Calculated properties

[PBEsol+SOC] orthorhombic Ag₄NiRh in Pmmm: net moment = 0.08 μB/atom
[evGW0@r2SCAN] CuGa2AsSe2 in I-4m2: calculated band gap = 0.53 eV
[PBEsol] tetragonal Ga₃AuSr in I4mm: density of states within about 0.2 eV of the Fermi level = 0.342 states/eV per atom, shear modulus (Hill average) = 31.74 GPa, Young's modulus (Hill average) = 82.58 GPa, elastic constant C11 = 106.7 GPa, elastic constant C12 = 34.96 GPa, elastic constant C13 = 57.71 GPa
[PBEsol] tetragonal ordered Ga₀.₂Al₀.₈As in I4̄m2: lowest optical phonon at the zone centre (negative if imaginary) = 64.12 cm⁻¹, mean electronic relative permittivity = 10.22, long-wavelength refractive index (mean over directions) = 3.197
[r2SCAN] monoclinic CdNi₄Sb in C2/m: energy of formation = 0.08 eV/atom
[rVV10] triclinic VCsOBr₃Cl in P1 (remark: doubtful): mean electron mass = 3.62 m_e
[HSE06+D3(BJ)] orthorhombic InBiS₃ in Cmc2₁: energy of formation = -0.61 eV/atom
[r2SCAN] monoclinic Al₂B₂AsP₃ in Pm: volume = 16.3 Å³/atom
[HSE06] ZrPbO4 in I-4m2: calculated band gap = 2.91 eV
[PBEsol] orthorhombic Sc₄BSe₃ in Cmmm: volume = 18.5 Å³/atom
[PBEsol] Sc2InAlN4 in Cmmm: hole mass (harmonic mean over directions) = 0.301 m_e, shear modulus (Hill average) = 144.8 GPa, Young's modulus (Hill average) = 353.0 GPa, Poisson's ratio (Hill average) = 0.219, longitudinal speed of sound in a polycrystal = 8.537 km/s
[HSE06] monoclinic Cd₂MgBa₃O₆ in C2: volume = 18.6 Å³/atom
[r2SCAN] RbKLi2Se2 in P4mm: energy of formation = -1.41 eV/atom
[MACE-MPA-0 (machine-learned potential)] orthorhombic NiSbO₂ in C222₁, +2% strain applied along the [100] axis (remark: doubtful: it relaxed to a cell whose proportions differ from the given one's by over 8%): volume = 16.2 Å³/atom
[r2SCAN] Nb3W5 in Cmmm: phonon-limited resistivity at 300 K = 4.1 μΩ cm
[vdW-DF-C09] MgZn2CdS3Se in Cm: mean electron mass = 0.16 m_e